With HSE, we obtain for interstitial O near the interface of Al2O3 on cation-terminated In0.5Ga0.5As(001) (9.0 Å into the In0.5Ga0.5As from interface 2, the lower cation-terminated (001) face of In0.5Ga0.5As against Al2O3, bonded to 1 As + 1 Ga at charge 0, bonded to 2 Ga + 2 In at charge -2) (remark: one site in one model; shallow levels aren't counted) a stable charge across the gap of In0.5Ga0.5As of 0.00 e.